Computed values

Ga on Si's site near the interface of amorphous SiO2 on amorphous InGaZnO4 (5.7 Å into the amorphous SiO2 from interface 1, at a site bonded to 4 O, Fermi level at the VBM of amorphous InGaZnO4, against α-Ga and Si) was studied in DFT-r2SCAN (remark: one site in one model; not checked against measurements), where its defect formation energy in charge state -1 equals 6.20 eV.
interstitial O near the interface of amorphous Al2O3 on amorphous InGaZn4O7 (0.1 Å into the amorphous Al2O3 from interface 1, bonded to 2 O at charge +2, bonded to 2 Al + 3 Zn at charge -2, Fermi level at the VBM of amorphous InGaZn4O7, against O2 molecules) was studied in DFT-r2SCAN (remark: one site in one model; includes a wider rearrangement of the stack; the defect moves or rebonds away from this site; not converged with the cell's size; not checked against measurements), where its defect formation energy in charge state -2 equals 1.98 eV.
CHCHCC(O)CH2CH2CC on Ir(100) was studied in RPBE//rev-vdW-DF2 (remark: the same calculation in rev-vdW-DF2 missed its lab check), where its formation energy E_f with respect to gaseous CH4, H2O and H2 equals 9.74 eV.
Within RPBE//rev-vdW-DF2, SiH3SiH2 on Rh(111) with 1.3 hfac nm⁻² preadsorbed (1.57 nm² cell, hfac: hexafluoroacetylacetonate) (remark: the same calculation in rev-vdW-DF2 missed its lab check on clean surfaces) is found to have a formation energy with SiH4(g) and H2(g) as reference states of -1.65 eV.
Within RPBE//rev-vdW-DF2, an adsorbed H atom on the Si-terminated CoSi2(111) surface precovered with 5.4 Co atoms/nm² (in-plane cell area 1.12 nm²) (remark: the same calculation in rev-vdW-DF2 missed its lab check on clean surfaces) is found to have a formation energy relative to H2(g) of -0.14 eV and a change in adsorption energy relative to the clean surface (positive = weaker binding) of 0.13 eV.
Within RPBE//rev-vdW-DF2, Al-terminated θ-CuAl2(001) precovered with 2.2 dmap per nm², with AlH(CH3) adsorbed (1.83 nm² cell, dmap: 1-dimethylamino-2-propoxide) (remark: the same calculation in rev-vdW-DF2 missed its lab check on clean surfaces; the surface itself rearranges) is found to have an energy of formation from Al(s) and CH4(g) of 0.48 eV.
oxygen vacancy in amorphous In–Al–O (In:Al = 2:1) (mean over sites, E_F = E_CBM, vs. ½O2) was studied in DD-PBE0 (remark: a learned potential made the glass; not checked against measurements; some of its traps are shallow in r2SCAN, and may ionise in a larger cell), where its formation energy in charge state 0 equals 3.72 eV.
Mo(C6H6) on the Mo/Si-terminated (110) surface of tetragonal MoSi2 was studied in RPBE//rev-vdW-DF2 (remark: the same calculation in rev-vdW-DF2 missed its lab check), where its reaction energy of formation from solid molybdenum, gaseous CH4 and gaseous H2 equals 7.32 eV.
O interstitial in amorphous In-Ga-O (In:Ga = 1:5) (site whose q = 0 relaxed structure is a peroxide, Ga–O distances 2.00 and 2.09 Å to one O and 1.87 and 1.99 Å to its partner, n-type limit with E_F at the CBM, ½O2 reservoir) was studied in HISS (remark: a learned potential made the glass; not checked against measurements, and a related check on crystals missed; one site in one model; includes a lasting rearrangement of the glass), where its formation energy in charge state 0 equals 1.12 eV.
a single H substituting for one O in amorphous Sn–Zn oxide of composition Sn:Zn = 1:2 (averaged over sites, E_F = CBM, ½O2 and ½H2 references) was studied in DFT-r2SCAN (remark: a learned potential made the glass; not checked against measurements), where its formation energy in charge state +1 equals 3.11 eV.
atomic Al adsorbed on Al-terminated Al3Ta(110) precovered with 17.2 Al per nm² (in-plane cell area 1.4 nm²) was studied in RPBE//rev-vdW-DF2 (remark: the same calculation in rev-vdW-DF2 missed its lab check on clean surfaces), where its formation energy relative to the Al bulk phase equals 0.44 eV and its change in adsorption energy relative to the clean surface (positive = weaker binding) equals 0.19 eV.
Within DFT-r2SCAN, arsenic vacancy (V_As) in the vicinity of the Al2O3/In0.5Ga0.5As(110) interface (0.6 Å into the In0.5Ga0.5As from interface 1, the upper (110) face of In0.5Ga0.5As against Al2O3, at a site bonded to 1 Al + 2 Ga + 1 In, Fermi level at the VBM of In0.5Ga0.5As, against grey As) (remark: one site in one model; not checked against measurements) is found to have a defect formation energy in charge state +3 of 1.84 eV, a defect formation energy in charge state +2 of 1.50 eV, a defect formation energy in charge state +1 of 0.86 eV and a defect formation energy in charge state 0 of 1.11 eV.
Within optB88-vdW//rev-vdW-DF2, HfH(NH2)Cp adsorbed on Hf/N-terminated HfN(100) (remark: the same calculation in rev-vdW-DF2 missed its lab check) is found to have a ΔE_form (ref. Hf(s), CH4(g), NH3(g), H2(g)) of 1.64 eV.
oxygen vacancy (V_O) in the vicinity of the Al2SiO5/GaN(0001) interface (3.7 Å into the amorphous Al2SiO5 from interface 2, the N face, (000-1), of GaN against Al2SiO5, at a site bonded to 1 Al + 1 Si, Fermi level at the VBM of GaN, against O2 molecules) was studied in DFT-r2SCAN (remark: one site in one model; includes a wider rearrangement of the stack; not converged with the cell's size; a lower structure may be missing; not checked against measurements), where its defect formation energy in charge state +2 equals 0.08 eV.
Within DFT-r2SCAN, In_Hf near the a-HfO2/a-InGaZn4O7 interface (a-HfO2, 2.6 Å from interface 1, 7-fold O-coordinated site, E_F = VBM of a-InGaZn4O7, μ referenced to tetragonal In and hcp Hf) (remark: one site in one model; includes a wider rearrangement of the stack; not checked against measurements) is found to have a defect formation energy in charge state -1 of 8.05 eV.
Within DFT-HSE06, an O vacancy near the interface of amorphous La2O3 on amorphous SiO2 (2.2 Å into the amorphous La2O3 from interface 2, at a site bonded to 4 La, Fermi level at the VBM of amorphous La2O3, against O2 molecules) (remark: one site in one model; not converged with the cell's size; a lower structure may be missing; not checked against measurements) is found to have a defect formation energy in charge state +2 of -1.42 eV.